Calculated properties

* InGaZnO₄ quenched into the amorphous state at 3 K ps⁻¹, O atom (bonded to 1 In and 2 Ga; 2.96 Å from the defect) at an O vacancy (charge 0; the missing O was bonded to 1 In, 1 Ga and 1 Zn; nearest metals Zn at 1.5 Å, In at 1.6 Å, Ga at 2.6 Å, Ga at 3.3 Å and In at 3.7 Å): LAK on r2SCAN geometries (remark: such values missed their lab check; a learned potential made the glass; the sign means little, as η is near 1) ¹⁷O quadrupolar coupling constant C_Q -4.11 MHz
* a bilayer of GaSe-type GaInSe2 (Se-Ga-In-Se from the bottom) on GaSe-type GaInSe2 (Se-In-Ga-Se from the bottom) in AbbA AccA stacking, sites lettered from the bottom, anions in capitals: r2SCAN+rVV10 (remark: not checked against measurements) ΔE w.r.t. AbbA BaaB stacking 77.11 meV per unit cell, distance from the top atomic plane of the lower layer to the bottom atomic plane of the upper layer 3.971 Å
* amorphous phase of Ru₅₄Al₃₆C₁₀, melt-quench model: PBEsol (remark: a learned potential made the glass) Fermi-level density of states 0.65 states/(eV atom)
* 2D α-In₂Se₃-like AlInSeTe₂ with the bottom-to-top atomic sequence Te-Al-Se-In-Te, E(AbCaB) − E(polar, fourfold metal below), AbCaB with sixfold metals and centred middle anion in the polar cell: PBEsol (remark: not checked against measurements; the gap closes away from the polar form, so it's sensitive to the k-mesh) energy difference ΔE with respect to the polar phase 454.92 meV per 5-atom cell
* adsorbate-free W₂N(001) (tetragonal, β-Mo₂N prototype), ordered monolayer of the phosphonic acid C8H19O3P (R-PO(OH)2 → RPO3H* + ½ H2, R = octyl), grafting density 3.64 molecules/nm², 2 per simulation cell: rev-vdW-DF2 (remark: this kind of calculation missed its lab check; such changes were mostly too negative) overlayer-induced change in work function ΔW -2.03 eV
* 4H-silicon carbide, Ga-Si pair (GaSi–SiC), energetically preferred configuration in each charge state: HSE06 (remark: the pair may not be bound; not checked against measurements) thermodynamic transition level ε(0/-1) relative to the valence band maximum at a hydrostatic volumetric strain of -1.5% 1.522 eV, thermodynamic transition level ε(0/-1) relative to the valence band maximum at a hydrostatic volumetric strain of +1.5% 1.465 eV, defect level E(0/-1) − Ev, (001) biaxial strain of -2% 1.569 eV, defect level E(0/-1) − Ev, (001) biaxial strain of +2% 1.284 eV, thermodynamic transition level (0/-1) relative to the valence band maximum, uniaxial stress along [100] giving -1% strain, energetically preferred orientation 1.485 eV, thermodynamic transition level (0/-1) relative to the valence band maximum, uniaxial stress along [100] giving +1% strain, energetically preferred orientation 1.476 eV
* transition state of the gas-phase ligand exchange SiH2(CH2CH3)(N(CH3)2) + Zn(C2H5)2 → SiH(CH2CH3)2(N(CH3)2) + ZnH(C2H5), singlet pathway: ωB97X-D3(BJ) Si···H separation in the bond undergoing cleavage 1.58 Å, Si-H Mayer bond order (breaking bond) 0.69, Zn···C separation in the bond undergoing cleavage 2.16 Å, Zn-C Mayer bond order (breaking bond) 0.47, incipient Si–C bond distance 2.27 Å, forming-bond Si-C Mayer BO 0.58
* vacant O site near the interface of orthorhombic-phase HfO₂(100) on amorphous Al₂O₃, layer: amorphous Al₂O₃, distance from interface 1: 4.2 Å, bonded atoms: 3 Al: HSE06 (remark: one site in one model; a metastable level; this method missed its lab check) E(+1/0) − Ev, orthorhombic HfO₂ 3.60 eV, trap depth ε(+1/0) below the o-HfO₂ CBM 2.43 eV, (+1/0) charge transition level above the a-Al₂O₃ VBM 3.15 eV, conduction band minimum of amorphous Al₂O₃ minus the (+1/0) charge transition level 2.29 eV
* TaN in P-62m, ε-phase structure, in shear on (01-10) along [0001], other stresses relaxed: PBEsol (remark: past the first instability in r2SCAN) Cauchy shear stress at 21% shear strain 30.9 GPa, Cauchy shear stress at 24.5% shear strain 31.6 GPa, Cauchy shear stress at 28% shear strain 31.0 GPa
* hafnium disilicide (HfSi₂) in Cmcm, C49-type, c < a < b, uniaxial tensile stress along [001], other stress components zero: r2SCAN interatomic distance for the most elongated Si–Si neighbor pair under 0% tensile strain 2.390 Å, interatomic distance for the most elongated Si–Si neighbor pair under 1% tensile strain 2.398 Å, interatomic distance for the most elongated Si–Si neighbor pair under 2.5% tensile strain 2.412 Å, interatomic distance for the most elongated Si–Si neighbor pair under 5% tensile strain 2.435 Å, interatomic distance for the most elongated Si–Si neighbor pair under 7.5% tensile strain 2.454 Å, interatomic distance for the most elongated Si–Si neighbor pair under 10% tensile strain 2.476 Å
* non-crystalline In-Zn oxide of metal composition In:Zn = 1:1, O atom (bonded to 1 In and 3 Zn at 1.98 to 2.24 Å), undefected host, quenched structure no. 7: r2SCAN with semicore states (remark: such values missed their lab check; a learned potential made the glass; the sign means little, as η is near 1) ¹⁷O quadrupolar coupling constant C_Q 2.60 MHz
* titanium trialuminide (TiAl₃) in I4/mmm, tI8 D0₂₂, stretched along [100] under uniaxial stress: PBEsol (remark: the same calculation in r2SCAN missed its lab check) ideal tensile strength (ITS, first local maximum in true stress) 16.8 GPa
* Ge atom inserted into amorphous Ta₂O₅, defect charge 0, energetically preferred site of each cell, arithmetic mean over cells: PBEsol on r2SCAN geometries (remark: not checked against measurements; a learned potential made the glass; the glass settled further in some cells) solution energy relative to bulk Ge 1.71 eV, dissolution energy with respect to a free Ge atom -2.43 eV
* HfO₂, tetragonal, S.G. P42/nmc, cation sites 6.25% Sr and 6.25% W, zero stress, one Hf₂₈Sr₂W₂O₆₄ special quasirandom structure (SQS): r2SCAN (remark: not checked against measurements; the tetragonal cell is distorted, and is tetragonal only on average) computed bandgap energy (counting any defect levels) 3.13 eV
* germanium monotelluride (GeTe) in R3m, polar rhombohedral, pulled along [101̄1], all other stress components relaxed to zero: PBEsol (remark: not checked against measurements; the functionals may not fail in the same way) critical engineering strain εc at peak tensile stress 30 %
* reaction Ru(dmbd)(CO)3* → Ru(dmbd)(CO)2* + CO* on Al-terminated RuAl(100) precovered with 1.9 CH3CH(CH2)CH3 per nm², 1.61 nm² cell, dmbd: 2,3-dimethylbutadiene: optB88-vdW//rev-vdW-DF2 (remark: the same calculation in rev-vdW-DF2 missed its lab check on clean surfaces' barriers; the saddle has no imaginary mode on a rigid slab) activation energy from the adsorbed reactant 0.62 eV, change in apparent activation energy relative to the clean surface, both measured from the gas phase -0.41 eV
* baddeleyite (zirconium dioxide), Hf-N pair (HfZr–NO), charge +2, spin 1/2, on the O site with 3 Zr at a mean 2.09 Å, about C1 symmetry, nucleus: Zr with 7 O at 2.03 to 2.29 Å, 3.12 Å from the atom with the most spin: r2SCAN on HSE06 geometries (remark: the isotropic part lacks core polarization; in a test radical the isotropic part was over 25% off the all-electron value) b(⁹¹Zr) (axial hf coupling, A∥ = a + 2b) -2.95 MHz
* pristine (100) facet of Cu, ordered monolayer of the alcohol C4H10O (R-OH → RO* + ½ H2, R = butyl), grafting density 5.26 molecules/nm², 2 per simulation cell: rev-vdW-DF2 (remark: this kind of calculation missed its lab check; such changes were mostly too negative) overlayer-induced change in work function ΔW -1.30 eV
* pristine tantalum (110) substrate, Si atom (in C3H9Si; bonded to 3 C, and to 3 Ta of the surface) of reacted SiHMe3 (split into C3H9Si (on Ta) and H (on Ta)), θ = 0.81 nm⁻²: r2SCAN ΔSCF on r2SCAN+rVV10 geometries (remark: its lab check passed, but had no case like this; other products may be lower) Si 2p3/2 binding energy (referenced to the Fermi level, calibrated to one measured line) 99.79 eV
* adsorbed Mn cluster of size n = 5 on Mo(110), unreacted with the surface: PBEsol (remark: the same calculation in r2SCAN+rVV10 missed its lab check) energy of the heaped or upright form relative to the flat-lying form 1.02 eV
* gaseous 4-FC6H4NH2, name: 4-fluoroaniline: G0W0@ωB97X-D3(BJ)//ωB97X-D3(BJ) IE of occupied level 13, numbered from the top with degenerate levels merged 17.6 eV, IE of occupied level 14, numbered from the top with degenerate levels merged 18.1 eV, IE of occupied level 15, numbered from the top with degenerate levels merged 19.9 eV
* bilayer of H-WSTe (S-W-Te from the bottom) sliding from AbA BaB to AbA CbC stacking, stacking notation starts at the bottom, capitals mark anions: r2SCAN+rVV10 (remark: not checked against measurements; rough, as the gap is nearly or fully closed) interlayer τ_max (sliding from AbA BaB) 599 MPa
* clean In₀.₅Ga₀.₅As(110) surface, etch step CH3Cl(g) → CH3 (on 1 As) + Cl (on 1 In) (CH3Cl breaking its C-Cl bond), A_cell = 1.46 nm²: RPBE//r2SCAN+rVV10 (remark: not checked against measurements; the alloy is an ordered stand-in) adsorption energy E_ads before reaction (negative = exothermic) 0.04 eV, energy of reaction (infinitely separated reactants to product) -0.72 eV
* SiO₂(101) surface (α-cristobalite) bearing 4.9 OH/nm² as single silanols, reaction O-V(NEtMe)3* → O-V(NEtMe)(NMeCHMe)* + HNEtMe (hydrogen transfer between ligands; following O-H* + V(NEtMe)4 → O-V(NEtMe)3* + HNEtMe; the grafted V is bonded to one O of the surface), in-plane supercell area 1.63 nm²: transition-state theory on r2SCAN+rVV10 (remark: not checked against measurements) common logarithm of the reaction rate constant over the barrier (s⁻¹) at T = 100 °C -8.6, common logarithm of the reaction rate constant over the barrier (s⁻¹) at T = 200 °C -4.1, common logarithm of the reaction rate constant over the barrier (s⁻¹) at T = 300 °C -1.2, common logarithm of the reaction rate constant over the barrier (s⁻¹) at T = 400 °C 0.9